Computed values

Formula	Space group	Case	Functional	Unit-cell edge length a [Å]	c [Å]	Calculated density [g cm⁻³]	Mean nearest-neighbour (NN) spacing [Å]	Shortest Mo–neighbor distance in the first coordination shell [Å]	Longest Mo–X distance (X = first-shell neighbor) [Å]
hexagonal NbMoS₄	P6̄m2, No. 187	-0.5% uniaxial deformation along [112̄0]	PBE+D3(BJ)	3.223	11.95	4.913	2.429	2.411	2.416